Simulation summary

theta-Al2O3, Al-site vacancy complexed with Ga substituting for Al, charge -2, spin 1/2, on the Al site with 4 O at a mean 1.77 Å and the Al site with 4 O at a mean 1.77 Å, about C1 symmetry, nucleus: O with 4 Al at 1.80 to 2.07 Å, 2.62 Å from the atom with the most spin
functional: HSE06
isotropic ¹⁷O hyperfine coupling a: -6.61 MHz
axial ¹⁷O hyperfine coupling b (A∥ = a + 2b): -5.70 MHz
quadrupole coupling eQVzz/h of ¹⁷O: -0.95 MHz
field-gradient asymmetry η: 0.76
net spin on the atom (in its Voronoi cell): 0.030 electrons
net s spin on the atom (in its PAW sphere): 0.001 electrons

the reaction Al(CH3CH(CH2)CH3)3* → Al(CH3CH(CH2)CH3)2* + CH3CH(CH2)CH3* on Al-terminated RuAl(100) precovered with 1.9 tmm per nm², 1.61 nm² cell, tmm: trimethylenemethane
functional: optB88-vdW//rev-vdW-DF2
remark: the same calculation in rev-vdW-DF2 missed its lab check on clean surfaces' barriers
activation barrier from the adsorbed reactant: 0.83 eV

cubic ZnS (F-43m) with I on 1.56% of the S sites (4.0×10²⁰ cm⁻³), periodic array of neutral dopants, at the undoped r2SCAN lattice, no spin-orbit coupling
functional: TASK on r2SCAN geometries
remark: not checked against measurements
Fermi level above the conduction band edge: 0.622 eV

Ru (P6_3/mmc), freestanding 1.17-nm-thick (10-10)-oriented thin film, 10 atomic layers thick, both surfaces Ru-terminated and cut 0.78 Å above the subsurface layer, top surface covered by an ordered Cl overlayer of 8.7 atoms nm⁻²
functional: r2SCAN
remark: magnetic here, unlike the bulk, perhaps spuriously
height of Cl above the film's highest atom: 1.93 Å
shortest distance from adsorbed Cl to Ru: 2.36 Å

Zn substituting for W in amorphous W39Si23N38, average over sites
functional: r2SCAN
remark: a learned potential made the glass
Bader charge of Zn: 0.49 e
Bader volume of Zn: 12.3 Å³
magnetic moment of Zn: 0 μB
distance from Zn to its nearest atom: 2.12 Å

phosphorus substituting for silicon with added hydrogen close to the interface between Si3N4 and Si(001), located in Si, interface 1 at a distance of 1.2 Å
functional: TASK
remark: one site in one model; shallow levels aren't counted
stable charge across the gap of Si: 0.00 e

bilayer of H-WSeTe (Te-W-Se from the bottom) on H-WSeTe (Se-W-Te from the bottom) sliding from AbA BaB to AbA CbC stacking, atomic planes listed from the bottom, A/B/C for anions and a/b/c for cations
functional: LDA
remark: not checked against measurements
lattice constant (fixed at the lone layer's): 3.363 Å
sliding barrier (out of AbA BaB stacking): 68.26 meV per unit cell
sliding barrier per area (out of AbA BaB stacking): 6.971 meV/Å²
sliding barrier (out of AbA CbC stacking): 0.19 meV per unit cell
peak interlayer shear stress (out of AbA BaB stacking): 1234 MPa

the gas-phase dissociative electron attachment e⁻ + PMe2(NEtMe) → PMe(NEtMe) + CH3⁻
functional: B2GP-PLYP-D3(BJ)//ωB97X-D3(BJ)
remark: not checked against measurements
thermochemical threshold energy at 0 K: 2.90 eV

aqueous cleavage of the Si-Si bond of Si(OH)-Si at a corner of a ten-atom cage cut from silicon and capped with H, as on a (111) face (a cluster model of silicon) by water (helped by H3PO4), 3 extra explicit H2O, [etchant] = 1 M, associative pathway
functional: LC-ωPBE-D3(BJ)/SMD//B3LYP-D4
remark: this method missed its lab check; in ωB97M-V/SMD it lies below a neighboring minimum, so is no barrier from that side
Gibbs energy of the third transition state relative to the separated reactants (2 H transfers, 25 °C): 111.1 kJ/mol

H-covered AlN(000-1), reaction GeH4(g) + H* → GeH3* + H2(g) (exchange with a surface group; the molecule's Ge atom gives one of its own H atoms to the leaving group, and takes the surface's) at a surface N atom, H on three top atoms in four, 1.00 nm² cell
functional: transition-state theory on HSE06-D3(BJ)//r2SCAN+rVV10
remark: not checked against measurements; a lower path may exist
log10 of the rate of crossing the barrier in s⁻¹ (from the gas at 1 Torr, per free site, 1100 °C): -2.2
log10 of the rate of crossing the barrier in s⁻¹ (from the gas at 1 Torr, per free site, 1350 °C): -0.7
log10 of the rate of crossing the barrier in s⁻¹ (from the gas at 1 Torr, per free site, 1600 °C): 0.4
log10 of the rate constant of crossing the barrier in s⁻¹ (from an intermediate, 1100 °C): 2.5
log10 of the rate constant of crossing the barrier in s⁻¹ (from an intermediate, 1350 °C): 4.3
log10 of the rate constant of crossing the barrier in s⁻¹ (from an intermediate, 1600 °C): 5.6

aqueous-phase hydrolysis of the Ge-Si linkage by H3O⁺ in the GeH(SiH3)2-SiH3 cluster representing SiGe, extra explicit H2O: 3, etchant: 1 mol/L, pathway: direct, no adduct
functional: ωB97M-V/SMD//B3LYP-D4
remark: this method missed its lab check; ωB97M-V's barriers for Ge and SiGe are far above those from measured etch rates
Gibbs energy barrier at 25 °C (largest rise from the reactants or any minimum reached first): 208.5 kJ/mol
log10 of the Eyring rate per bond in s⁻¹ (25 °C, 1 mol/L of etchant): -23.7
log10 of the second-order Eyring rate constant per bond in L mol⁻¹ s⁻¹ (25 °C, dilute limit): -23.7

elementary step Rh(cyclo[CCHCHCHCH])(COD)* → Rh(COD)* + cyclo[CCHCHCHCH]* over Rh(100), cod: 1,5-cyclooctadiene
functional: harmonic transition-state theory on RPBE//rev-vdW-DF2
log10 of the backward rate constant in s⁻¹ (300 °C, per site at unit coverages): 10.2

[Ru(C3H3O4)(H2O)4]+ in aqueous media, octahedral, singlet, ligand bound by 2 carboxyl O, protonated at carboxyl O; ligand, in any protonation state: malonate
functional: B3LYP-D4/C-PCM with no outer waters
highest harmonic wavenumber: 3804 cm-1

Si dangling bond with two Si and one O back bonds near the Si(001)/HfO2 interface, 0.4 Å into the Si from interface 1, the upper (001) face of Si against HfO2, total charge -1, reaction: Si-H → H in one of that atom's back bonds
functional: HSE06
remark: one path at one site in one model; a carrier stays in the bands, so the reacting atoms have another charge; this method missed its lab check
forward barrier: 1.96 eV
reverse barrier: 0.07 eV
reaction energy (final less initial state): 1.88 eV

reaction TaH3Cp2(g) + Si2Cl6(g) + 19/6 H2(g) → TaSi2(s) + 10/3 CH3CCH(g) + 6 HCl(g)
functional: ωB97M-V with measured sublimation enthalpies and rev-vdW-DF2's formation energy of the solid
remark: this method missed its lab check
reaction enthalpy at 298 K: 7.77 eV

aqueous conversion of [Ce(C6H5O7)(H2O)5]⁺ (dodecahedral, singlet, ligand bound by 1 alcohol O and 2 carboxyl O, protonated at carboxyl O) to [Ce(C6H5O7)(H2O)6]⁺ (capped square antiprismatic, singlet, ligand bound by 1 alcohol O and 2 carboxyl O, protonated at carboxyl O), balanced by liquid water; ligand, in any protonation state: citrate
functional: ωB97M-V/SMD//B3LYP-D4 with 12 explicit outer waters and a learned potential's vibrations
remark: not checked against measurements; unsure by about 10 kJ/mol
standard Gibbs energy change at 25 °C: 11.0 kJ/mol

zinc blende AsGa (F-43m), S substituting for As complexed with N substituting for As, charge 0, spin 1/2, about Cs symmetry, nucleus: Ga with 4 As at 2.45 to 2.47 Å, 4.36 Å from the atom with the most spin, mean of 2 alike
functional: PBEsol on HSE06 geometries
remark: this charge is never the stable one; probably depends on the cell's size
net spin on the atom (in its Voronoi cell): 0.013 electrons

bare Cu2O (111) substrate, C atom (in C13H17HfO; bonded to 3 H and O) of reacted Hf(MeCp)2Me(OMe) (split into C13H17HfO (on O) and CH3 (on Cu)), θ = 0.81 nm⁻²
functional: PBEsol ΔSCF on r2SCAN+rVV10 geometries
remark: not checked against measurements; another termination may be more stable; the surface is metastable, as it has a lower form; includes a rearrangement of the slab; other products may be lower
core-level C 1s binding-energy shift (relative to C bonded to 3 H and O in gaseous Hf(MeCp)2Me(OMe)): -0.41 eV

amorphous Si3N4 bearing fluorine and NH in a rearranged geometry, one impact of a neutral 25 eV He atom, incident along the surface normal, on a trajectory passing 1.77 Å from the H atom 0.7 Å above the top and 1.30 Å from the N atom at the top, substrate at 0 K, at the moment of maximum force on the projectile
functional: r2SCAN+rVV10 on r2SCAN geometries
remark: not checked against measurements; one trajectory, not a mean; a learned potential made the glass
potential energy (relative to the slab at rest and the projectile far away): 13.83 eV

rutile-phase TiO2 containing 2 Ga in place of Ti and 1 vacant O site per 8 formula units, most stable candidate in the search, (101) layer of P1 symmetry locked in plane to the SnO2 lattice
functional: PBEsol
remark: not checked against measurements; for one orientation of the dopants; the film keeps a shear from its dopants' order
strain imposed on the film's plane through the basal lattice constant (positive if tensile): 3.81 %
strain imposed on the film's plane through lattice constant c (positive if tensile): 8.21 %

GaAl3P4 (P-43m), Mg on Al's site, an ordered alloy, with the pure elements as reservoirs
functional: r2SCAN with HSE06 band edges
remark: not checked against measurements
formation energy with Fermi level in mid gap: 0.77 eV
most stable charge with Fermi level in mid gap: -1 e

hydroxylated monoclinic HfO2(-111), with 2.3 terminal OH and 2.3 bridging OH per nm², surface O atom (bonded to Hf, and to Zn of the adsorbate; 0.1 Å above the adsorbate-free surface's top heavy atom) beside the adsorbed product of the step O-H* + O-ZnEt* → (O)2Zn* + C2H6 (earlier: ZnEt2 binds at O-H and loses Et as C2H6), coverage 0.76 per nm²
functional: r2SCAN+rVV10
remark: the product may have lower forms
bond length O-Hf: 1.99 Å
bond length O-Zn (to the adsorbate): 1.75 Å

Re5 cluster on Cu(111), before reaction with the surface
functional: r2SCAN+rVV10
remark: this method missed its lab check
energy of the heaped or upright form less the flat-lying form: -0.58 eV

substrate-free ZrO2 film with a thickness of 6 cation layers, cut parallel to the (100) plane of the polar Pca21 crystal, polar axis c, 1×2 cell, bare, doped with 1 Nb for Zr and 1 N for O per 51 Å² cell, dopants in the middle layers
functional: r2SCAN+rVV10
remark: not checked against measurements; the doped film is only metastable
solution energy (taking up monoclinic NbON and giving off monoclinic ZrO2): 0.531 eV per Nb
magnitude of the change on doping in the vacuum-level step: 0.08 eV